First-principles data

At the r²SCAN level, the V-Ag compound VAg8 (I4/mmm) (remark: doubtful: two programs disagree under PBEsol) shows a 589 nm reflectivity of 75.22 %, a k (589 nm) of 4.179, an optical constant n at 193 nm of 0.982 and a k (193 nm) of 1.448.
According to HLE17, 2H-WTe2 (P63/mmc) (+0.75% uniaxial strain along [11-20]) has a 589 nm reflectivity of 44.39 %, an optical constant n at 589 nm of 4.357, a k (589 nm) of 1.625, an optical constant n at 193 nm of 1.458 and a k (193 nm) of 1.744.
According to r²SCAN, Sc6Bi2P (P-62m) has a 589 nm reflectivity of 41.36 %, an optical constant n at 589 nm of 2.340, a k (589 nm) of 2.192, an optical constant n at 193 nm of 1.164 and a k (193 nm) of 2.242.
At the GGA-PBEsol level, the Ta-Co-Ni compound TaCoNi2 (Amm2) shows a 589 nm reflectivity of 61.72 %, a k (589 nm) of 4.078 and an optical constant n at 193 nm of 1.177.
At the r²SCAN level, strontium magnesium tin selenide (SrMgSn2Se4) (Cmmm) (ε_biax = +1.5% in the (100) plane) shows a 589 nm reflectivity of 48.03 %, an optical constant n at 589 nm of 3.968, a k (589 nm) of 2.420, an optical constant n at 193 nm of 1.506 and a k (193 nm) of 1.788.
According to GGA-PBEsol, BaSb4O6 (P4/mmm) (remark: doubtful) has a 589 nm reflectivity of 34.40 %, an optical constant n at 589 nm of 3.063 and a k (589 nm) of 1.473.
At the vdW-DF2 level, Pt3C (P6322) shows a 589 nm reflectivity of 51.15 %, an optical constant n at 589 nm of 2.994, a k (589 nm) of 2.927, an optical constant n at 193 nm of 1.367 and a k (193 nm) of 2.012.
At the LDA level, the Ir-Hg compound Ir7Hg (Fm-3m) (ε_biax = -1.5% in the (111) plane) shows a 589 nm reflectivity of 76.17 %, an optical constant n at 589 nm of 2.357, a k (589 nm) of 5.318, an optical constant n at 193 nm of 1.252 and a k (193 nm) of 1.760.
According to GGA-PBEsol, the W-Pb compound W3Pb (Pm-3n) (ε_biax = +0.5% in the (111) plane) has a 589 nm reflectivity of 56.42 %, an optical constant n at 589 nm of 4.606, a k (589 nm) of 3.293, an optical constant n at 193 nm of 2.133 and a k (193 nm) of 2.435.
According to v2-sregTM, Ca4HfPtO8 (P2/m) (-4.5% biaxial strain in the (010) plane) has a 589 nm reflectivity of 16.78 %, an optical constant n at 589 nm of 2.388, a k (589 nm) of 0.016, an optical constant n at 193 nm of 2.303 and a k (193 nm) of 0.994.
At the rMS-RPBEl level, trirutile Bi2MgO6 (ε_biax = -1% in the (001) plane) shows a 589 nm reflectivity of 21.09 %, an optical constant n at 589 nm of 2.585, a k (589 nm) of 0.502, an optical constant n at 193 nm of 1.881 and a k (193 nm) of 0.650.
According to r²SCAN, the Ag-Cu compound AgCu (P4/mmm) has a 589 nm reflectivity of 83.94 %, an optical constant n at 589 nm of 0.555, a k (589 nm) of 3.378, an optical constant n at 193 nm of 1.035 and a k (193 nm) of 1.366.
According to r²SCAN, the Ti-Ni-Al compound TiNi4Al5 (P4/mmm) (ε_biax = +2% in the (001) plane) has a 589 nm reflectivity of 50.08 %, an optical constant n at 589 nm of 2.402, a k (589 nm) of 2.770, an optical constant n at 193 nm of 1.714 and a k (193 nm) of 2.337.
According to GGA-PBEsol, RuBaSbO6 (P312) has a 589 nm reflectivity of 24.11 %, an optical constant n at 589 nm of 2.834, a k (589 nm) of 0.487, an optical constant n at 193 nm of 1.793 and a k (193 nm) of 1.362.
According to GGA-PBEsol, lead gold zinc phosphide (Pb3Au2Zn2P4) (P-3m1) has a 589 nm reflectivity of 56.23 %, an optical constant n at 589 nm of 4.313, a k (589 nm) of 3.344, an optical constant n at 193 nm of 1.031 and a k (193 nm) of 2.080.
At the rev-vdW-DF2 level, SnS2 (P63/mmc) shows a 589 nm reflectivity of 32.04 %, an optical constant n at 589 nm of 3.016, a k (589 nm) of 1.274, an optical constant n at 193 nm of 1.413 and a k (193 nm) of 2.805. Measurements on SnS2 (P-3m1) find a refractive index of 2.16 (at 589 nm, least principal value).
According to r²SCAN, beta-HgS (F-43m) (+3.6% uniaxial strain along [110], other dimensions held) has a 589 nm reflectivity of 26.90 %, an optical constant n at 589 nm of 2.957, a k (589 nm) of 0.724, an optical constant n at 193 nm of 1.781 and a k (193 nm) of 1.352. When unstrained HgS (F-43m) is measured, the refractive index is 3.37 (at 589 nm, 4-coordinate polymorph).
According to GGA-PBEsol, ordered Cd0.25Zn0.75O (P-4m2) has a 589 nm reflectivity of 14.08 %, an optical constant n at 589 nm of 2.053, a k (589 nm) of 0.487, an optical constant n at 193 nm of 2.006, a k (193 nm) of 0.579 and a threshold energy for strong absorption (10 per micrometer) of 1.583 eV.
At the HSE06 level, Ba4Al2Ge2AsP (Pm) (remark: doubtful) shows a 589 nm reflectivity of 34.03 %, an optical constant n at 589 nm of 3.450, a k (589 nm) of 1.057 and an optical constant n at 193 nm of 1.386.
According to GGA-PBEsol, CoNi3Ge2 (P4mm) (+2.4% biaxial strain in the (001) plane, other dimensions held) has a 589 nm reflectivity of 58.19 %, an optical constant n at 589 nm of 3.067, a k (589 nm) of 3.578, an optical constant n at 193 nm of 1.387 and a k (193 nm) of 1.959.
At the r²SCAN level, simple hexagonal silicon (P6/mmm) (initial space group P6/mmm) shows a 589 nm reflectivity of 60.32 %, an optical constant n at 589 nm of 3.011, a k (589 nm) of 3.777, an optical constant n at 193 nm of 0.535 and a k (193 nm) of 2.893. As measured, Si (diamond, Fd-3m) has a refractive index of 3.45 (298 K).
According to WC, Ir8Ni (I4/mmm) has a 589 nm reflectivity of 76.53 %, an optical constant n at 589 nm of 2.814, a k (589 nm) of 5.780, an optical constant n at 193 nm of 0.978 and a k (193 nm) of 1.904.
At the r²SCAN level, LiMnBiO (Pmma) shows a 589 nm reflectivity of 49.04 %, an optical constant n at 589 nm of 2.211, a k (589 nm) of 2.654, an optical constant n at 193 nm of 1.437 and a k (193 nm) of 1.318.
At the MS1 level, the W-Ni compound WNi3 (P63/mmc) shows a 589 nm reflectivity of 64.24 %, an optical constant n at 589 nm of 5.353, a k (589 nm) of 4.417, an optical constant n at 193 nm of 1.122 and a k (193 nm) of 2.229.